Computed values

Calculations on BiSbS3 (Pnma) with r2SCAN+rVV10 yield an elastic constant (C11) of 39.6 GPa, an elastic constant (C12) of 21.0 GPa, an elastic constant (C13) of 16.8 GPa, an elastic constant (C22) of 94.0 GPa, an elastic constant (C23) of 28.4 GPa and an elastic constant (C33) of 69.8 GPa.
With r2SCAN, we obtain for Rh2ZrGa (Fm-3m) a formation energy of -0.91 eV/atom.